Calculated properties

YCo$_4$Ga [P$\bar{6}$m2] by r2SCAN meta-GGA -> density 7.68 g/cm³, cohesive energy 4.49 eV/atom, states at Fermi level 0.674 per eV per atom
hexagonal cobaltous oxide by HSE06 hybrid DFT -> calculated least direct gap 2.22 eV, density 5.22 g/cm³ [experiment: CoO (rock salt, Fm-3m): density 6.438 g/cm³ (299 K, X-ray density)]
MgV$_2$Cl$_6$ [R3] by r2SCAN+U -> density 2.86 g/cm³
trirutile LiTaWO$_6$ by r2SCAN meta-GGA -> formation energy -2.66 eV per atom